DFT-PBEsol gives GeSi3 (space group P-4m2) a cell length a of 3.880 angstrom, a lattice parameter c of 5.476 angstrom, a ρ of 3.160 g/cc, an average nearest-neighbor distance of 2.366 angstrom, a minimum distance from Ge to its nearest neighbors of 2.391 angstrom and a distance from Ge to its farthest first-shell neighbor of 2.391 angstrom.
optB88-vdW predicts that PtZnGe2 (space group P-3m1) (on the lattice of PtZnSn2) has a DOS within ~0.2 eV of E_F of 0.493 states/eV per atom and a ⟨v_F⟩ of 6.305 10⁵ m/s.
DFT-PBE gives PtNi3GeSi3 (space group #6) a V/N of 13.5 A^3/atom.
DFT-PBEsol predicts that SnMgGe2N4 (space group #8) (-1.2% biaxial strain in the (001) plane) (remark: doubtful: the k-points may have missed a band edge, or a crossing of bands) has an electron effective mass m* of 0.55 m_e.
PBE0@PBE predicts that Y2TaNbO8 (space group #3) has a calculated band gap E_g of 6.33 eV.
DFT-PBE gives magnesium metagermanate (space group #12) (-3% biaxial strain in the (001) plane) (remark: doubtful) a hole effective mass (harmonic mean over directions) of 4.038 m_e.
MACE-MPA-0 (machine-learned potential) predicts that Au2Ta2P3Cl3 (space group #38) has an E_f of -0.41 eV atom⁻¹.
DFT-PBE gives PtNi3Ga4 (space group #146) (+1.5% biaxial strain in the (0001) plane) a relative change in the (0001) interplanar spacing of -1.490 %.
PBEsol+D3(BJ) gives Al2NP (space group P3m1) a C44 of 45.99 GPa, a Poisson's ratio from the Hill-averaged bulk and shear moduli of 0.301, an empirical-model Hv of 8.119 GPa, an isotropic aggregate V_P of 8.238 km s⁻¹, a polycrystalline shear wave velocity of 4.398 km s⁻¹ and an elastic Debye temperature θ_D of 596.1 K.
PET-OMat-S (machine-learned potential) predicts that defect chalcopyrite mercury selenogallate has a V/N of 27.2 A^3/atom.
DFT-PBE predicts that BaCaRu2O6 (space group #123) (on the lattice of BaSrRu2O6) has an average nearest-neighbor distance of 2.152 angstrom and an average nearest-neighbor distance at the 12-coordinate Ca site of 2.771 angstrom.
DFT-PBEsol gives Sr2ScNbO6 (space group #38) (-3% biaxial strain in the (010) plane) (remark: doubtful) an electron effective mass m* of 0.65 m_e.